formula	symmetry	system	method	remark	result
Pt2Rh	P-3m1, no. 164	-	PBEsol	-	mean density of states in a window of roughly ±0.2 eV centred on EF 1.908 states/eV per atom; mean Fermi velocity ⟨vF⟩ 3.530 10⁵ m/s
Ge2RhVTe6	R3, no. 146	atomically thin sheet, 1 layer	PBE+D3(BJ)	-	mean density of states in a window of roughly ±0.2 eV centred on EF 0.552 states/eV per atom; spin polarization near EF 86.00 %; largest local spin magnetic moment μ_spin 1.956 μB
Ge3C	R3m, no. 160	-	r2SCAN	-	mean density of states in a window of roughly ±0.2 eV centred on EF 0.127 states/eV per atom
LaIrSi3(100) surface	I4mm, no. 107	6.4 Å film	LDA	-	mean density of states in a window of roughly ±0.2 eV centred on EF 0.386 states/eV per atom
nickel monosilicide (NiSi)	Pmmn, no. 59	(001)-oriented surface, 9.4 Å film	RPBE	-	mean density of states in a window of roughly ±0.2 eV centred on EF 0.509 states/eV per atom
indium (In)	P63/mmc, no. 194	(0001)-oriented surface, 13.6 Å film	PBEsol+SOC	doubtful	mean density of states in a window of roughly ±0.2 eV centred on EF 0.523 states/eV per atom
Ti2MoSi6	C222	(001) surface, 19.6 Å film	LDA	-	mean density of states in a window of roughly ±0.2 eV centred on EF 0.496 states/eV per atom
3R-calcium disilicide	-	-	PBE	-	mean density of states in a window of roughly ±0.2 eV centred on EF 0.234 states/eV per atom; mean Fermi velocity ⟨vF⟩ 4.013 10⁵ m/s
Ni2GeSi(010) surface	Pmc21, no. 26	11.2 Å film	PBE	-	mean density of states in a window of roughly ±0.2 eV centred on EF 0.500 states/eV per atom
HfTiC2(11-20) surface	R-3m, no. 166	6.4 Å film	PBE	doubtful	mean density of states in a window of roughly ±0.2 eV centred on EF 0.191 states/eV per atom
Pt2GeSi	-	(001)-oriented slab, about 7 Å thick (on the ordered crystal's own axes)	PBEsol	-	mean density of states in a window of roughly ±0.2 eV centred on EF 0.360 states/eV per atom
ZrTiN2(10-10) surface	R-3m, no. 166	3.6 Å film	PBEsol	-	mean density of states in a window of roughly ±0.2 eV centred on EF 0.666 states/eV per atom
FeB-type titanium monosilicide(100) surface	-	9.7 Å film	PBEsol	-	mean density of states in a window of roughly ±0.2 eV centred on EF 0.548 states/eV per atom
cesium (Cs)	-	(110)-oriented slab, about 8 Å thick	WC	-	mean density of states in a window of roughly ±0.2 eV centred on EF 1.183 states/eV per atom
WMo	Cmmm	(010) surface, 11.1 Å film	PBEsol	-	mean density of states in a window of roughly ±0.2 eV centred on EF 0.734 states/eV per atom
B2 ScRu(110) surface	Pm-3m, no. 221	13.6 Å film	PBE	-	mean density of states in a window of roughly ±0.2 eV centred on EF 0.892 states/eV per atom